Simulation summary

r2SCAN meta-GGA run on Rb2BaPuO5 (Immm, #71) finished: mh* (∥ b) = 6.4 m_0, a-axis hole mass mh,a = 15 m_0
r2SCAN meta-GGA run on Cs2Pb(OH)6 (R-3, #148) finished: per-atom electron population of the occupied Cs(5p) states = 5.9, mean energy of the filled cesium 5p states measured from the valence band edge = -5.85 eV, per-atom electron population of the occupied Pb(6s) states = 1.0, mean energy of the filled lead 6s states measured from the valence band edge = -6.83 eV, per-atom electron population of the occupied Pb(6p) states = 1.0, mean energy of the filled lead 6p states measured from the valence band edge = -3.28 eV